1. ZrTaSe2Te2 [P-3m1], neutral tellurium self-interstitial, calculated in a cell of 24 atoms: rev-vdW-DF2 density of states within about 0.4 eV of the Fermi level 0.431 states/eV per atom
2. La3B2N4, (100) film, about 7 Å thick, with Y for the outermost La: DFT (r2SCAN) work function 3.17 eV
3. NaCl-type InTe, indium-site antimony, 6.25% Sb substitution: DFT-PBEsol (remark: doubtful: the k-mesh, or the interpolation on it, may be too coarse) density of states within about 0.4 eV of the Fermi level 0.440 states/eV per atom
4. Na3InP2O8 [C2/m]: hybrid DFT (HSE06) computed widest gap near the Fermi level 5.373 eV, computed gap between filled and empty levels 5.373 eV
5. Ca2Rh3Zn [R-3m], neutral calcium-on-zinc antisite defect, 24-atom supercell, elemental reference states: DFT (r2SCAN) formation energy 1.77 eV
6. Ti3VB4 [Cm]: DFT-PBEsol (remark: doubtful: it relaxed to a cell whose proportions differ from the given one's by over 8%) formation energy -0.88 eV per atom
7. FeAl5 [Pmma], (001) surface plane, d_slab = 13.9 Å: hybrid DFT (HSE06) computed band gap 0.00 eV
8. CdSiN2 [Pna21]: vdW-DF2 computed widest gap near the Fermi level 1.776 eV, computed gap between filled and empty levels 1.776 eV